Calculated properties

formula  case  method  remark  harmonic wavenumber of the guest with the glass held still (highest mode) [cm-1]  harmonic wavenumber of the guest with the glass held still (2nd highest mode) [cm-1]
amorphous SiO2 of low density  one Kr atom, at one cell's bottleneck, in a ring of 9 Si and 9 O atoms, centred 2.76 Å from the nearest atom of the undisturbed glass, closest contact Kr to O 2.98 Å, at the transition state  r²SCAN+rVV10  the glass is a bond-switching model  110  60